DFT results

SCAN run on Ba1 Fe2 Hf1 O6 [R3] (remark: doubtful: it includes the strain energy of another functional's geometry) finished: ΔHf = -2.6 eV atom⁻¹
PBE run on Ga2 Mg1 O6 Si1 [P-6m2] finished: ΔHf = -2.0 eV atom⁻¹
PBEsol run on ScTaO4 [Cmmm], -1.6% biaxial strain in the (001) plane finished: first-shell Sc bond distance (max.) = 2.107 Å, lattice strain Δd/d0 of the (001) planes = 1.005 %
r2SCAN+SOC run on AuCu3-type ThSn3 [Pm-3m] finished: calculated band gap Eg = 0.0 eV [experiment: band gap 0 eV (L1_2, a metal, no gap)]
r2SCAN run on MgCdTe2 [P3m1] finished: effective mass of electrons = 0.15 m_e
SevenNet-l3i5+D3(BJ) (machine-learned potential) run on As3 In7 N1 P3 [Imm2] (remark: without LO-TO splitting) finished: highest-frequency Γ mode without LO–TO splitting = 384 1/cm
r2SCAN+rVV10 run on bcc iron finished: elastic constant C12 = 152.9 GPa, elastic constant C44 = 104.5 GPa, highest spin moment of any atom = 2.757 Bohr magnetons [experiment: C12 136 GPa (single crystal, 300 K), C44 118 GPa (single crystal, 300 K), ordered moment 2.2 μB (bcc, for Fe, 0 K, neutron diffraction)]
LDA run on Hf1 N4 Nb2 Ta1 [Pmm2], -0.5% equibiaxial strain in (001) finished: first-shell Nb bond distance (max.) = 2.207 Å, lattice strain Δd/d0 of the (001) planes = 0.344 %
PBEsol+U run on KLaTi2O6 [Amm2], +1.12% shear strain between [100] and [001] finished: calculated smallest direct gap = 2.907 eV
PBE run on β-LiPb [Pm-3m], -1.2% uniaxial strain along [110] finished: N(E) within ~0.2 eV of EF = 0.340 states/eV per atom, mean Fermi velocity ⟨vF⟩ = 13.92 10⁵ m/s
PBEsol run on In6PAs5 [P3m1], +2.4% biaxial strain in the (0001) plane finished: cell volume per atom = 29 Å^3/atom
PBE run on B2 Ga2 P1 Sb3 [R3m] finished: ΔHf = 0.1 eV atom⁻¹